{"formula": "Mn2SSe", "sg": "R-3m", "case": "+4.5% biaxial strain in the (0001) plane", "xc": "PBE", "magnetization M [Bohr magnetons per atom]": 0.00}
{"formula": "MnGa4", "sg": "Im-3m", "case": "+3.6% biaxial strain in the (001) plane", "xc": "PBE", "magnetization M [Bohr magnetons per atom]": 0.00}
{"formula": "Ti3VO8", "sg": "C2/m, #12", "xc": "PBEsol", "magnetization M [Bohr magnetons per atom]": 0.08}
{"formula": "CaCo2Ge2", "sg": "I4/mmm, #139", "case": "at the lattice parameters of CaPd2Ge2", "xc": "PBEsol", "magnetization M [Bohr magnetons per atom]": 0.20}